Calculated properties

We ran DFT-r2SCAN on C₂InTeTi₄ in P-6m2 and found that its Im ε_inter at ħω = 0.5 eV is 60, its Im ε_inter at ħω = 0.75 eV is 44, its Im ε_inter at ħω = 1 eV is 34, its Im ε_inter at ħω = 1.25 eV is 25, its Im ε_inter at ħω = 1.5 eV is 21 and its Im ε_inter at ħω = 2 eV is 18.